Computed values

Task: estimate the RPBE//rev-vdW-DF2 result for Ru(CO)5 on H-precovered Ru(0001) (7.5 H/nm²) (supercell area of 1.59 nm²) (remark: the same calculation in rev-vdW-DF2 missed its lab check on clean surfaces; a ligand is bound by another atom than usual; it may split as it lands; an adsorbed state may be short-lived).
Answer: ΔΔE_ads vs. clean surface (positive = weaker binding) 0.28 eV

Task: estimate the rev-vdW-DF2 result for HCO on MeCp-covered Rh(211) (MeCp coverage 1.7 nm⁻²) (supercell area of 1.78 nm²) (remark: this method missed its lab check on clean surfaces; the layer rearranges into a lower form than its reference; the clean surface's cell may differ in width).
Answer: ΔΔE_ads vs. clean surface (positive = weaker binding) -0.02 eV

Task: estimate the optB88-vdW//rev-vdW-DF2 result for Ir(cyclo[C(CH2)CHCHCHCH])/Ir(211) with a preadsorbed O coverage of 3.7 atoms nm⁻² (supercell area of 1.09 nm²) (remark: the same calculation in rev-vdW-DF2 missed its lab check on clean surfaces; an adsorbate's ring lies on the surface, and has nearly left its metal; it binds differently on the clean surface).
Answer: ΔΔE_ads vs. clean surface (positive = weaker binding) 0.90 eV

Task: estimate the rev-vdW-DF2 result for NH2 on C6H6-precovered Mo(321) (1.2 C6H6/nm²) (supercell area of 1.67 nm²) (remark: this method missed its lab check on clean surfaces; the clean surface's cell may differ in width).
Answer: ΔΔE_ads vs. clean surface (positive = weaker binding) 0.03 eV